First-principles data

According to DFT (r2SCAN), Hf4LiCu [No. 65] (remark: without LO-TO splitting) has an ω_max(Γ) of 435 1/cm.
At the PET-OMat-S (machine-learned potential) level, KTaAs2 [No. 122] ((001) in-plane biaxial strain of +0.8%) shows a total energy per atom referenced to zero strain of 0.360 meV atom⁻¹ and an avg. in-plane stress (+ = tension) of 0.213 GPa.